HSE06 hybrid DFT gives a Zn atom (bonded to 4 O at 1.89 to 2.21 Å; 2.1 Å from the defect's centre; 0.3 Å into the amorphous InGaZn4O7 from the interface) at an O vacancy (charge +2; 0.1 Å into the amorphous Al2O3 from the interface) in a stack of amorphous Al2O3 on amorphous InGaZn4O7 (remark: one small model of the interface; includes a wider rearrangement of the stack) a ground-state intrinsic atomic orbital (IAO) charge on the zinc atom of 1.52 e.